First-principles data

With rev-vdW-DF2, we obtain for O3-type sodium titanium disulfide an average DOS within approximately ±0.4 eV of the Fermi level of 0.618 states/eV per atom. Calculations on ordered CaAs0.25P1.75 [Cm, #8] with HSE yield an average DOS within approximately ±0.4 eV of the Fermi level of 0.134 states/eV per atom. With HSE, we obtain for Pt substituting for Rh in La2RhZn3 [Pmm2] (1 in 4) an average DOS within approximately ±0.4 eV of the Fermi level of 0.615 states/eV per atom. With GGA-PBEsol, we obtain for a neutral Ge vacancy (VGe) in Si4C3Ge [Pmn21, #31] (32-atom host supercell) an average DOS within approximately ±0.4 eV of the Fermi level of 0.122 states/eV per atom. With GGA-PBEsol, we obtain for an Y substitutional on U (YU) in UCuSb [P63/mmc, #194] (1 out of 12) an average DOS within approximately ±0.4 eV of the Fermi level of 1.530 states/eV per atom, a spin polarization P close to the Fermi level of 29.04 %, a net spin magnetisation per cell of 20.86 Bohr magnetons and a max. atomic spin moment ms of 2.015 Bohr magnetons. With rev-vdW-DF2, we obtain for a neutral Zn vacancy (VZn) (site 2 of 2) in Sc2Zn3Si [Fmmm, #69] (36-atom host supercell) an average DOS within approximately ±0.4 eV of the Fermi level of 0.554 states/eV per atom. With GGA-PBEsol, we obtain for a Si substitutional on Ga (SiGa) in Nb5GaSb2 [C2/c, #15] (1 out of 4) an average DOS within approximately ±0.4 eV of the Fermi level of 0.589 states/eV per atom. Calculations on a F substitutional on B (FB) in MoAlB4 [Immm, #71] (1 out of 16) with HSE yield an average DOS within approximately ±0.4 eV of the Fermi level of 0.184 states/eV per atom.